- AsBiO10PSb (No. 1): PBEsol effective mass of electrons 0.85 m_0
- FeCo2Pt3 (C2/m): PET-OMat-S (machine-learned potential) atomic volume 14 Å³/atom
- AgCuAl (Imm2), (100) surface, 6.0 Å film: r2SCAN work function φ 3.9 eV
- NRuTa (No. 129), (100) slab, 7.6 Å film: PBEsol work function φ 4.1 eV
- AlInMgO4 (No. 160): PBE (remark: doubtful: it includes the strain energy of another functional's geometry) formation energy per atom -2.4 eV atom⁻¹
- NTa (No. 164): WC near-Fermi-level density of states (DOS, window half-width ≈ 0.4 eV) 0.256 states/eV per atom
- ordered PtSe1.25Te0.75 (No. 156), Bi on the Te site (site 1 of 3), 1 in 9: optB88-vdW (remark: doubtful: it includes the strain energy of another functional's geometry) substitution energy 0.1 eV
- η-AuSn4 (No. 68), (001) slab, 6.5 Å film: PBEsol surface energy γ 0.6 J m-2
- ordered GeAs0.5P0.5 (No. 8): PBE+D3(BJ) (remark: doubtful: the gap is so narrow that the bands may be inverted) m_h* (harmonic average over directions) 0.290 m_0
- hcp Ni, (0001) slab, 11.9 Å film: LDA near-Fermi-level density of states (DOS, window half-width ≈ 0.2 eV) 1.973 states/eV per atom, spin polarization P close to the Fermi level -81.31 %, max. atomic spin moment m_s 0.628 Bohr magnetons
- 2H-LiNbS2, (11-20) slab, 6.7 Å film: PBE ionization potential 4.1 eV
- Mg3SbAs (C2/m): r2SCAN atomic volume 24 Å³/atom
- W3Mo2 (Fmmm), (010) surface, 4.5 Å film: r2SCAN work function φ 4.6 eV
- ordered Sn0.5Ge0.5 (No. 164), Sb on the Ge site, 1 in 18: r2SCAN+SOC near-Fermi-level density of states (DOS, window half-width ≈ 0.4 eV) 0.211 states/eV per atom
- β-Ge3N4 (No. 176), Bi on the Ge site, 1 in 12: PBE (remark: doubtful) net magnetic moment of the simulation cell (spin only) 0.500 Bohr magnetons, max. atomic spin moment m_s 0.069 Bohr magnetons
- CuPt-ordered Ga2AsSb (R3m), Si substituting for As, 1 in 7: r2SCAN substitution energy 1.2 eV
- N4NbSc2Ta (No. 187): PBE (remark: doubtful) arithmetic mean of the Voigt and Reuss shear moduli 189.6 GPa, Young's modulus E in the Hill approximation 460.1 GPa, elastic stiffness constant C11 523.9 GPa, elastic stiffness constant C12 151.1 GPa, elastic stiffness constant C13 129.6 GPa, elastic stiffness constant C33 542.3 GPa
- IrK4O4 (No. 87), (100) slab, 15.6 Å film: PW91 EA 0.9 eV
- AlAs3GaIn4Sb3 (No. 8): PBE+D3(BJ) (remark: doubtful: it includes the strain energy of another functional's geometry) In4Al2As3Sb3–In4Ga2As3Sb3 mixing energy (P1 endmembers as reference) 2.279 meV/atom
- C15 YIr2 (Fd-3m), neutral Ir vacancy, 24-atom cell, Ir-rich: WC (remark: doubtful: it includes the strain energy of another functional's geometry) defect formation energy 2.5 eV
- CdZn5S3Te3 (P3m1), As substituting for Te (next to 1 Cd and 3 Zn), 1 in 9: MACE-MPA-0 (machine-learned potential) substitution energy 0.7 eV
- 1T-PtSSe, two-dimensional structure, 3 layers: r2SCAN (remark: doubtful: so small a gap may close between the k-points) theoretical electronic band gap 0.1 eV
- ordered Hf0.5Ti0.5Cl4 (No. 3): PBE+D3(BJ) a-axis length 6.050 Å, lattice parameter b 7.278 Å, c lattice constant 6.198 Å, ρ_calc 3.266 g/cc, average distance from each atom to its closest neighbor 2.322 Å, lattice angle β of the conventional cell 108.2 deg
- Hf4CN3 (Pm-3m), Ta substituting for Hf (next to 2 C and 4 N), 1 in 16: PBE near-Fermi-level density of states (DOS, window half-width ≈ 0.4 eV) 0.286 states/eV per atom
- RhRu (No. 123): PBEsol+D3(BJ)-ATM near-Fermi-level density of states (DOS, window half-width ≈ 0.4 eV) 1.047 states/eV per atom, arithmetic mean of the Voigt and Reuss shear moduli 211.5 GPa, Young's modulus E in the Hill approximation 525.5 GPa, polycrystalline Poisson's ratio ν (Hill average) 0.243, polycrystalline longitudinal sound velocity 6.960 km s⁻¹, transverse elastic wave velocity in the polycrystal 4.058 km s⁻¹
- CoNiGeSi (P21), (100) surface, 13.5 Å film: PBEsol work function φ 4.7 eV
- Ga (No. 166), (0001) slab, 12.3 Å film: r2SCAN near-Fermi-level density of states (DOS, window half-width ≈ 0.2 eV) 0.428 states/eV per atom
- Co3NiSi8 (Pm-3m): PBE near-Fermi-level density of states (DOS, window half-width ≈ 0.4 eV) 0.254 states/eV per atom
- ordered Sn0.5Si0.5O2 (No. 65), N on the O site (4-fold site), 6.25% N: PBE0@PBE theoretical maximum bandgap in the neighbourhood of the Fermi energy 4.027 eV, theoretical gap between the highest occupied and lowest unoccupied levels 4.027 eV, net magnetic moment of the simulation cell (spin only) 1 Bohr magnetons, max. atomic spin moment m_s 0.310 Bohr magnetons
- ordered Hf0.75Ti0.25S2 (No. 10), two-dimensional structure, 1 layer: PBE+D3(BJ) EA 5.6 eV
- LaNiSi (I41md), under -1.5% of biaxial strain in the (001) plane (on the ordered crystal's own axes): LDA near-Fermi-level density of states (DOS, window half-width ≈ 0.4 eV) 0.784 states/eV per atom
- CuNi3Sn2 (No. 71): PBEsol near-Fermi-level density of states (DOS, window half-width ≈ 0.2 eV) 0.640 states/eV per atom